{"compound": "InGaZnO4 with an amorphous structure", "system": "O atom (bonded to 1 In and 2 Zn; 3.00 Å from the defect) at interstitial H (charge +1; as a hydroxyl; nearest metals Zn at 2.5 Å, Ga at 2.5 Å, In at 2.6 Å, In at 3.4 Å and In at 3.4 Å)", "method": "r2SCAN", "remark": "such values missed their lab check; a learned potential made the glass", "electric quadrupole coupling constant C_Q of the O-17 nucleus [MHz]": 4.53, "quadrupolar asymmetry": 0.12}